First-principles data

## BaV2Cl6 (space group P-31m)
r2SCAN+U+rVV10 results
hole mass (in the ab plane): 15 m_e
hole mass (along c): 15 m_e

## hexagonal ordered BaCuSb0.5P0.5 (space group #187)
r2SCAN+rVV10 results
nearest neighbours (Cu–P): 2.53 Å
nearest neighbours (Cu–Sb): 2.53 Å
nearest neighbours (Ba–Cu): 3.36 Å

## orthorhombic BaPd5Ga2 (space group #71)
r2SCAN results
states at the Fermi level per eV per atom of its element (Ba 5d): 0.32
states at the Fermi level per eV per atom of its element (Pd 4d): 0.14
states at the Fermi level per eV per atom of its element (Ga 4s): 0.062
states at the Fermi level per eV per atom of its element (Ga 4p): 0.34

## monoclinic Cs6Au3ClF2 (space group #12)
r2SCAN+rVV10 results
mean Bader basin volume (Cs): 37.6 Å³
mean Bader basin volume (Au): 43.8 Å³
mean Bader basin volume (Cl): 36.7 Å³
mean Bader basin volume (F): 18.8 Å³

## monoclinic C8H8BrClO (space group #14)
r2SCAN+rVV10 results
field gradient Vzz (O): 17.1 ×10²¹ V/m²
field gradient's asymmetry (O): 0.79
quadrupole coupling size (O): 10.6 MHz
highest NQR line (O): 2.90 MHz
field gradient Vzz (Br): 70.6 ×10²¹ V/m²
field gradient's asymmetry (Br): 0.05

## monoclinic Zr(C2O4)(OH)2 (space group #15)
r2SCAN results
elastic constant (C46): 2.8 GPa

## orthorhombic ordered TlTe0.5S1.5 (space group #62)
r2SCAN+rVV10 results
electrons per atom (filled shells, S 3p): 4.6
band centre from the valence band top (filled shells, S 3p): -2.44 eV

## orthorhombic Ti6SnSb (space group #38)
r2SCAN results
plasma frequency: 1.74 eV
rms Fermi velocity: 1.96 ×10⁵ m/s
resistivity times mean free path: 34.3 ×10⁻¹⁶ Ω m²
lowest plasma frequency: 1.63 eV
highest plasma frequency: 1.80 eV
resistivity times mean free path along best axis: 33.4 ×10⁻¹⁶ Ω m²

## cubic La4MgIn12 (space group #229)
r2SCAN results
mean Bader basin volume (La): 24.9 Å³
mean Bader basin volume (Mg): 7.7 Å³
mean Bader basin volume (In): 29.2 Å³

## hexagonal CsGdO2 (space group #194), 155Gd Mössbauer spectrum
r2SCAN results
isomer shift against a source in SmPd3 (Gd): 0.52 mm/s
quadrupole coupling (Gd): 9.31 mm/s
field gradient Vzz (Gd): 21.1 ×10²¹ V/m²
field gradient's asymmetry (Gd): 0.00

## monoclinic C10H8Br4Cu2S8 (space group #14)
r2SCAN+rVV10 results
elastic constant (C46): 0.5 GPa

## BaCaZnIn (space group F-43m)
r2SCAN results
energy of formation: -0.34 eV/atom

## monoclinic Ca3Ni4Ga7 (space group #12)
r2SCAN results
volume: 16.8 Å³/atom

## CaMg3Rh (space group P21/m)
r2SCAN results
interband ε2 (0.5 eV): 90
interband ε2 (0.75 eV): 55
interband ε2 (1 eV): 40
interband ε2 (1.25 eV): 26
interband ε2 (1.5 eV): 16
interband ε2 (2 eV): 9.7

## orthorhombic RhPd5Sn2 (space group #55), 119Sn Mössbauer spectrum
r2SCAN results
isomer shift against CaSnO3 or SnO2 (Sn): 1.64 mm/s
quadrupole splitting (Sn): -0.15 mm/s
field gradient Vzz (Sn): 1.84 ×10²¹ V/m²
field gradient's asymmetry (Sn): 0.11

## hexagonal Ir2ZnB (space group #194)
r2SCAN results
reflectance (450 nm): 54 %
reflectance (550 nm): 63 %
reflectance (633 nm): 57 %
reflectance (650 nm): 54 %

## monoclinic rubidium fluorosulfite (space group #11)
r2SCAN results
mean Bader charge (Rb): 0.91 e
mean Bader charge (S): 2.53 e
mean Bader charge (O): -1.38 e
mean Bader charge (F): -0.68 e

## monoclinic Ba4CuRe2O12 (space group #12)
r2SCAN+U results
net moment: 0.05 μB/atom

## tetragonal Ta4AlP (space group #124)
r2SCAN results
colour CIELAB (L*): 79
colour CIELAB (a*): -1
colour CIELAB (b*): 1
colour CIELAB (C*): 1

## Sr2Cu4ZnGa3 (space group P-4m2)
r2SCAN results
mean Bader basin volume (Sr): 18.4 Å³
mean Bader basin volume (Cu): 18.3 Å³
mean Bader basin volume (Zn): 17.7 Å³
mean Bader basin volume (Ga): 20.0 Å³

## orthorhombic LaAgAu (space group #71)
r2SCAN results
states at Fermi level with spin-orbit coupling: 0.71 per eV per atom

## orthorhombic Tl2CaO4 (space group #63)
r2SCAN results
mean Bader basin volume (Tl): 15.6 Å³
mean Bader basin volume (Ca): 11.8 Å³
mean Bader basin volume (O): 13.5 Å³

## CsTi(C2O4)2·5H2O (space group P21/m)
HSE06 results
calculated least direct gap: 3.04 eV

## monoclinic Sr3Nd2UAs6 (space group #12)
r2SCAN+rVV10 results
mean electron mass: 16.00 m_e

## MnPd2Au (space group P4/mmm)
r2SCAN results
magnetisation: 0.86 T
spin polarisation at Fermi level: -11 %

## tetragonal Ra2Ca2Sb2O (space group #139)
r2SCAN+rVV10 results
calculated band gap: 0.75 eV

## Sr3Nb2O7 (space group I4/mmm)
r2SCAN results
remark: metallic, and in good metals electrons carry most of the heat
bulk over shear modulus: 2.04
longitudinal sound speed: 6.86 km/s
transverse sound speed: 3.74 km/s
mean sound speed: 4.17 km/s
Debye temperature: 515 K
minimum lattice thermal conductivity: 1.4 W/(m K)

## rutile tin dioxide (space group #136), 119Sn Mössbauer spectrum
r2SCAN results
isomer shift against CaSnO3 or SnO2 (Sn): 0.04 mm/s
quadrupole splitting (Sn): -0.48 mm/s
field gradient Vzz (Sn): 5.40 ×10²¹ V/m²
field gradient's asymmetry (Sn): 0.72

## BaYGa3O7 (space group Cmm2)
r2SCAN results
elastic constant (C11): 212 GPa
elastic constant (C12): 66.8 GPa
elastic constant (C13): 71.4 GPa
elastic constant (C22): 166 GPa
elastic constant (C23): 54.3 GPa
elastic constant (C33): 173 GPa

## tetragonal thallium metaphosphate (space group #114)
r2SCAN shifted to the HSE06 gap results
refractive index at 589 nm (across c): 1.87
refractive index at 589 nm (along c): 1.88

## MnNi2Au (space group P4/mmm)
r2SCAN results
states at the Fermi level: 0.71 per eV per atom

## La2Pd5Zn5 (space group Pmmm)
r2SCAN results
nearest neighbours (Pd–Zn): 2.61 Å
nearest neighbours (La–Pd): 2.99 Å